Simulation summary

At the PBEsol level, the band of the antisymmetric Si-N stretch of NH bonded to two Si (one mode per cell) on (0001)-oriented β-Si₃N₄ with 6.0 OH and 6.0 NH surface species per nm² (1.5 nm² cell) (remark: not checked against measurements; less sure, as it couples to atoms that were held) shows an absolute IR intensity A per cell (E-field perpendicular to the surface) of 13 km/mol.
At the r²SCAN level, a Zn atom (bonded to 4 O; 3.68 Å from the defect) at interstitial H (charge -1; as a hydroxyl; nearest metals Zn at 2.2 Å, Ga at 2.4 Å, Ga at 2.6 Å, In at 2.7 Å and Ga at 3.1 Å) in InGaZnO₄ in the amorphous phase (remark: not checked against measurements; a learned potential made the glass; the structure isn't a minimum in HSE06; metals trap two of the electrons, and in HSE06 such forms are almost never as stable as charge +1; includes a lasting rearrangement of the glass; without the cell's charged background, about 0.2 eV higher per unit of positive charge; with the core hole its sign may differ) shows a ΔEB(Zn 1s, initial state) with respect to the pristine-film Zn average of 0.00 eV and an initial-state contribution to the Zn 1s binding energy shift, referenced to the same atom with no defect present of -0.74 eV.